* the reaction Ru(CH3NC(CH3)NCH2)* → Ru* + CH3NC(CH3)NCH2* on Ru(0001): harmonic transition-state theory on rev-vdW-DF2 (remark: this method missed its lab check on barriers) lg(k_fwd/s⁻¹) at 200 °C 6.9, lg(k_fwd/s⁻¹) at 300 °C 7.9, lg(k_fwd/s⁻¹) at 400 °C 8.6, base-10 logarithm of the per-site reverse rate constant in s⁻¹ at 300 °C and unit coverages 6.1
* CH₃C(CH)CH₃(a) → CH₃C(C)CH₃(a) + H(a) on the Mo(110) facet: harmonic transition-state theory on RPBE//rev-vdW-DF2 lg(k_fwd/s⁻¹) at 200 °C 10.8, lg(k_fwd/s⁻¹) at 300 °C 11.3, lg(k_fwd/s⁻¹) at 400 °C 11.7, base-10 logarithm of the per-site reverse rate constant in s⁻¹ at 300 °C and unit coverages 5.5
* the reaction RhH(PF3)4* → RhH(PF3)3* + PF3* on Rh(111): harmonic transition-state theory on rev-vdW-DF2 (remark: this method missed its lab check on barriers; an adsorbed state has a lower form, perhaps behind a barrier; no saddle was found on the path) lg(k_fwd/s⁻¹) at 200 °C 13.0, lg(k_fwd/s⁻¹) at 300 °C 13.1, lg(k_fwd/s⁻¹) at 400 °C 13.1
* bond-breaking step that turns adsorbed CH₃C(O)CHCCH₂ into adsorbed CH₃C(O)CHCCH plus hydrogen adatom on Al/Ir-terminated IrAl(110): harmonic transition-state theory on RPBE//rev-vdW-DF2 lg(k_fwd/s⁻¹) at 200 °C 7.1, lg(k_fwd/s⁻¹) at 300 °C 8.1, lg(k_fwd/s⁻¹) at 400 °C 8.8, base-10 logarithm of the per-site reverse rate constant in s⁻¹ at 300 °C and unit coverages 4.9, log10 γ at 300 °C, γ = reaction probability per gas-surface collision 0.0
* the reaction SiH2N(CH3)2* → N(CH3)2* + SiH2* on Si-terminated NiSi2(111): harmonic transition-state theory on optB88-vdW//rev-vdW-DF2 (remark: the same calculation in rev-vdW-DF2 missed its lab check on barriers) lg(k_fwd/s⁻¹) at 200 °C 10.4, lg(k_fwd/s⁻¹) at 300 °C 11.0, lg(k_fwd/s⁻¹) at 400 °C 11.3, base-10 logarithm of the per-site reverse rate constant in s⁻¹ at 300 °C and unit coverages 9.6
* CHNH₂(a) → CNH₂(a) + H(a) on the W(110) facet: harmonic transition-state theory on RPBE//rev-vdW-DF2 lg(k_fwd/s⁻¹) at 200 °C 10.7, lg(k_fwd/s⁻¹) at 300 °C 11.1, lg(k_fwd/s⁻¹) at 400 °C 11.4, base-10 logarithm of the per-site reverse rate constant in s⁻¹ at 300 °C and unit coverages 5.2
* reaction CH₂CHCH₂(a) → CH₂CCH₂(a) + H(a) on δ-Ni₂Si(100), Ni termination, b < a < c axis convention: harmonic transition-state theory on rev-vdW-DF2 (remark: this method missed its lab check on barriers) lg(k_fwd/s⁻¹) at 200 °C 1.6, lg(k_fwd/s⁻¹) at 300 °C 3.5, lg(k_fwd/s⁻¹) at 400 °C 4.8, base-10 logarithm of the per-site reverse rate constant in s⁻¹ at 300 °C and unit coverages 8.7
* the reaction cyclo[C(CH2CH3)CH2CH2CHCH]* → EtCpH* + H* on Si-terminated IrSi(011) (axes b < a < c), EtCpH: 1-ethylcyclopentadiene: harmonic transition-state theory on RPBE//rev-vdW-DF2 lg(k_fwd/s⁻¹) at 200 °C 1.1, lg(k_fwd/s⁻¹) at 300 °C 3.2, lg(k_fwd/s⁻¹) at 400 °C 4.7, base-10 logarithm of the per-site reverse rate constant in s⁻¹ at 300 °C and unit coverages 3.6
* the reaction SiH3SiH2* → SiH3* + SiH2* on Si-terminated ZrSi2(021) (axes c < a < b): harmonic transition-state theory on optB88-vdW//rev-vdW-DF2 (remark: the same calculation in rev-vdW-DF2 missed its lab check on barriers) lg(k_fwd/s⁻¹) at 200 °C 7.3, lg(k_fwd/s⁻¹) at 300 °C 8.3, lg(k_fwd/s⁻¹) at 400 °C 9.0, base-10 logarithm of the per-site reverse rate constant in s⁻¹ at 300 °C and unit coverages 2.6
* the reaction SiBr2* → SiBr* + Br* on Si-terminated C54-TiSi2(111): harmonic transition-state theory on RPBE//rev-vdW-DF2 lg(k_fwd/s⁻¹) at 200 °C 8.3, lg(k_fwd/s⁻¹) at 300 °C 9.1, lg(k_fwd/s⁻¹) at 400 °C 9.6, base-10 logarithm of the per-site reverse rate constant in s⁻¹ at 300 °C and unit coverages 9.6, log10 γ at 300 °C, γ = reaction probability per gas-surface collision 0.0
* surface reaction cyclo[CH₂CH₂CH₂CHCH](ads) → cyclo[CH₂CH₂CHCHCH](ads) + H(ads) on Al₃Sc(111) with mixed Al/Sc termination: harmonic transition-state theory on rev-vdW-DF2 (remark: this method missed its lab check on barriers) lg(k_fwd/s⁻¹) at 200 °C 7.9, lg(k_fwd/s⁻¹) at 300 °C 8.9, lg(k_fwd/s⁻¹) at 400 °C 9.6, base-10 logarithm of the per-site reverse rate constant in s⁻¹ at 300 °C and unit coverages 8.6, log10 γ at 300 °C, γ = reaction probability per gas-surface collision -1.7
* H atom transfer from adsorbed CH₃CH to the Si-terminated TaSi₂(101̄2) surface, leaving CH₃C*: harmonic transition-state theory on optB88-vdW//rev-vdW-DF2 (remark: the same calculation in rev-vdW-DF2 missed its lab check on barriers) lg(k_fwd/s⁻¹) at 200 °C 8.8, lg(k_fwd/s⁻¹) at 300 °C 9.6, lg(k_fwd/s⁻¹) at 400 °C 10.1, base-10 logarithm of the per-site reverse rate constant in s⁻¹ at 300 °C and unit coverages 7.2